ZrMn4P2 (P42/mnm) by r²SCAN => mean Bader charge on zirconium atoms 1.63 e, mean Bader charge on manganese atoms 0.31 e, mean Bader charge on phosphorus atoms -1.44 e
BaSb (P-6m2) by r2SCAN+rVV10 => energy separation ΔE to the next valence band 0.00 eV
FeSn₂(BO₃)₂ (C2/m) by r2SCAN+U+rVV10 => m*_DOS,h 13 mₑ, 300 K effective density of valence-band states NV 1.2e+21 per cm³, separation of the two highest valence bands in the VBM spin channel 0.62 eV
Au₈Ga₂Si (C2/m) by r²SCAN => electric field gradient Vzz at Ga -3.30 ×10²¹ V/m², Ga quadrupolar asymmetry parameter ηQ 0.39, magnitude of e²qQ/h at the Ga site 13.6 MHz, highest ν_NQR(Ga) 7.00 MHz, electric field gradient Vzz at Si 2.52 ×10²¹ V/m², Si quadrupolar asymmetry parameter ηQ 0.67
CrNb₃(PO₄)₆ (R3) by r2SCAN+U => number of electrons in occupied 2p states per O atom 5.0, centre of gravity of the occupied O 2p states with respect to the top of the valence band -3.71 eV
Ta2MoPd (P4/mmm) by r²SCAN => electric field gradient Vzz at Ta 6.87 ×10²¹ V/m², Ta quadrupolar asymmetry parameter ηQ 0.00, magnitude of e²qQ/h at the Ta site 526 MHz, highest ν_NQR(Ta) 113 MHz, electric field gradient Vzz at Mo 5.66 ×10²¹ V/m², Mo quadrupolar asymmetry parameter ηQ 0.00
Ti4Ni4Ge7 (I4/mmm) by r²SCAN => ωp 2.04 eV, vF,rms 1.96 ×10⁵ m/s, product of resistivity and mean free path 26.2 ×10⁻¹⁶ Ω m², minimum plasma frequency 1.74 eV, max. plasma freq. 2.55 eV, product of bulk resistivity and mean free path (ρ0λ) along the optimal axis 19.6 ×10⁻¹⁶ Ω m²
RbVOCl₄ (C2) by r2SCAN+rVV10 => minimum V–O interatomic distance 1.57 Å, minimum V–Cl interatomic distance 2.25 Å, minimum Rb–Cl interatomic distance 3.30 Å
Sc₃NbPt₁₂ (P4/mmm) by r²SCAN => bare Drude plasma energy 3.31 eV, lowest principal unscreened plasma frequency 3.20 eV, first (lowest) plasmon energy 12.26 eV, solar absorptance αs (opaque) 42 %, visible transmittance T_vis at a film thickness of 10 nm 11 %, width of the hyperbolic frequency range 0.00 eV
Y2WMoC3 (Cm) by r²SCAN => ωp 2.60 eV, vF,rms 3.11 ×10⁵ m/s, product of resistivity and mean free path 25.0 ×10⁻¹⁶ Ω m², minimum plasma frequency 2.11 eV, max. plasma freq. 2.99 eV, product of bulk resistivity and mean free path (ρ0λ) along the optimal axis 19.5 ×10⁻¹⁶ Ω m²
Sr₃Mg₇In₄ (C2/m) by r²SCAN => electronic density of states at the Fermi level N(EF) 0.45 per eV per atom
In3PaBr7 (Cm) by r2SCAN+rVV10 => μ0M 0.030 T
La₅AuAl₁₉ (I4mm) by r²SCAN => maximum ρλ over the transport axes 29.3 ×10⁻¹⁶ Ω m²
Er₃Pd₇P₄ (C2/m) by r²SCAN => intensity reflection coefficient at 450 nm 43 %, intensity reflection coefficient at 550 nm 42 %, intensity reflection coefficient at 633 nm 44 %, intensity reflection coefficient at 650 nm 43 %
tantalum monoxide (Pm-3m) by r²SCAN => intensity reflection coefficient at 450 nm 54 %, intensity reflection coefficient at 550 nm 45 %, intensity reflection coefficient at 633 nm 51 %, intensity reflection coefficient at 650 nm 49 %
Ba₂Ga₃Ge (Fmmm) by r²SCAN => V/N 28.3 A^3/atom
Sc₂RhCuAl₄ (Amm2) by r²SCAN => real part of the dielectric constant at a wavelength of 633 nm -2.2, imaginary part of the relative permittivity at 633 nm 19
BaSr₂Pt₇B₂ (R-3m) by r²SCAN => formation energy per atom -0.79 eV/atom
Rb₂Cu₂NiF₆ (C2/m) by HSE => calculated band gap 3.35 eV
C₁₆H₁₀Br₂F₄N₂ (P-1) by r2SCAN+rVV10 => calculated band gap 3.02 eV
KGdCl₄ (P-1) by r2SCAN+rVV10 => formation energy per atom -2.58 eV/atom
Cu₂HgGeTe₂Se₂ (Fmm2) by r2SCAN+rVV10 => electronic density of states at the Fermi level N(EF) 0.033 per eV per atom
Rb₂HgV₂O₇ (R-3m) by r2SCAN shifted to the HSE06 gap => ordinary index no at 589 nm (E ⊥ c) 1.90, c-axis refractive index at 589 nm 1.82
Rb4PoS (R-3m) by r2SCAN+rVV10 => DOS effective mass md* of the conduction band 0.30 mₑ, NC (300 K) 4.2e+18 per cm³, gap to the next-higher conduction band 1.89 eV, effective mass (holes) 5.5 mₑ, m*_DOS,h 13 mₑ, 300 K effective density of valence-band states NV 1.1e+21 per cm³